First-principles data

* CsBeAs (P-6m2): GGA-PBEsol (remark: doubtful) average high-frequency dielectric constant 7.796, directionally averaged long-wavelength refractive index 2.792
* monoclinic Mg3GeC2N6 (C2/m, No. 12): GGA-PBEsol average high-frequency dielectric constant 4.139, directionally averaged long-wavelength refractive index 2.034
* rhombohedral SrAlInSnO6 (R3, No. 146): r2SCAN+D3(BJ) average high-frequency dielectric constant 3.204, directionally averaged long-wavelength refractive index 1.790, n_e − n_o -0.162
* tetragonal KAgAlGaS4 (I-4, No. 82): AK13 average high-frequency dielectric constant 4.059, directionally averaged long-wavelength refractive index 2.015
* NbNO (C2/m): r²SCAN average high-frequency dielectric constant 7.980, directionally averaged long-wavelength refractive index 2.825
* cubic Na8SeO3 (Pm-3m, No. 221): GGA-PBEsol average high-frequency dielectric constant 3.678, directionally averaged long-wavelength refractive index 1.918, n_e − n_o 0.000
* tetragonal Hf3GeO8 (I-42m, No. 121): r²SCAN average high-frequency dielectric constant 4.521, directionally averaged long-wavelength refractive index 2.126, n_e − n_o -0.078
* TiO2(B) (C2/m), +1.5% uniaxial strain along [001]: r2SCAN+D3(BJ)-ATM average high-frequency dielectric constant 5.514, directionally averaged long-wavelength refractive index 2.348 [experiment: unstrained TiO2 (phase not stated): refractive index = 2.584 (single crystal); unstrained TiO2 (rutile, P42/mnm): electronic permittivity = 7]
* orthorhombic CaPbHf2O6 (Imm2, No. 44): GGA-PBEsol average high-frequency dielectric constant 5.435, directionally averaged long-wavelength refractive index 2.331
* rock salt barium oxide: GGA-PBEsol average high-frequency dielectric constant 4.280, directionally averaged long-wavelength refractive index 2.069, n_e − n_o 0.000 [experiment: electronic permittivity = 3.8 (rock-salt), refractive index = 1.98 (at 589.3 nm, 293 K)]
* tetragonal BeAg2SnS4 (I-4, No. 82): GGA-PBEsol (remark: doubtful) average high-frequency dielectric constant 8.404, directionally averaged long-wavelength refractive index 2.899
* rhombohedral CaYPS (R3m, No. 160): HLE16 average high-frequency dielectric constant 6.977, directionally averaged long-wavelength refractive index 2.641
* tetragonal AgAlGeSe4 (I-4, No. 82): r²SCAN average high-frequency dielectric constant 6.977, directionally averaged long-wavelength refractive index 2.641
* monoclinic ZnCdSe2 (Cm, No. 8), 1 GPa: AK13 average high-frequency dielectric constant 5.571, directionally averaged long-wavelength refractive index 2.360
* tetragonal Ga2S2Te (I4_1md, No. 109): N12 average high-frequency dielectric constant 6.084, directionally averaged long-wavelength refractive index 2.467, n_e − n_o -0.103
* trigonal BaCa2Bi2 (P-3m1, No. 164): EV93 average high-frequency dielectric constant 8.793, directionally averaged long-wavelength refractive index 2.965
* Zn2GeSiN4 (I-4): PBEsol+U average high-frequency dielectric constant 5.410, directionally averaged long-wavelength refractive index 2.326, n_e − n_o -0.001
* tetragonal NaLi2AgHfS4 (P-42m, No. 111): r²SCAN average high-frequency dielectric constant 3.631, directionally averaged long-wavelength refractive index 1.905, n_e − n_o 0.163
* tetragonal BaSr2CaO4 (P4/mmm, No. 123): r2SCAN+D3(BJ)-ATM average high-frequency dielectric constant 3.643, directionally averaged long-wavelength refractive index 1.909, n_e − n_o 0.001
* monoclinic Cd2Be4SOTe4 (C2, No. 5): GGA-PBEsol (remark: doubtful) average high-frequency dielectric constant 8.181, directionally averaged long-wavelength refractive index 2.860
* triclinic Cs2Bi2O5 (P1, No. 1): r²SCAN average high-frequency dielectric constant 3.661, directionally averaged long-wavelength refractive index 1.913
* monoclinic Ca5B3O9F (Cm, No. 8), -0.75% uniaxial deformation along [010]: r2SCAN+D3(BJ) average high-frequency dielectric constant 2.790, directionally averaged long-wavelength refractive index 1.670
* orthorhombic Rb2PdF3I (Amm2, No. 38): GGA-PBEsol (remark: doubtful) average high-frequency dielectric constant 3.339, directionally averaged long-wavelength refractive index 1.827
* monoclinic Cs3KAu2P2 (Pm, No. 6): GGA-PBEsol (remark: doubtful) average high-frequency dielectric constant 7.441, directionally averaged long-wavelength refractive index 2.728
* tetragonal Ga4SiGeSe2 (I-4, No. 82): GAM (remark: doubtful) average high-frequency dielectric constant 12.37, directionally averaged long-wavelength refractive index 3.517
* tetragonal Ag2SI4 (I4/m, No. 87): EV93 average high-frequency dielectric constant 6.682, directionally averaged long-wavelength refractive index 2.585
* monoclinic Cs2KInBr2Cl2 (P2/m, No. 10): HLE16 average high-frequency dielectric constant 2.364, directionally averaged long-wavelength refractive index 1.537
* monoclinic Ba2SnS4 (P2_1/m, No. 11): r²SCAN average high-frequency dielectric constant 4.563, directionally averaged long-wavelength refractive index 2.136
* tetragonal NaInPbO4 (I-4, No. 82): GGA-PBEsol (remark: doubtful) average high-frequency dielectric constant 4.104, directionally averaged long-wavelength refractive index 2.026
* tetragonal Ba3SrCl4Br4 (I4mm, No. 107): r²SCAN average high-frequency dielectric constant 2.938, directionally averaged long-wavelength refractive index 1.714, n_e − n_o -0.007
* monoclinic Cs2KTl3I6 (Cm, No. 8): r²SCAN average high-frequency dielectric constant 3.591, directionally averaged long-wavelength refractive index 1.895
* monoclinic BaSrAg2S2Se (Cm, No. 8), 3 GPa: GGA-PBEsol (remark: doubtful) average high-frequency dielectric constant 7.772, directionally averaged long-wavelength refractive index 2.788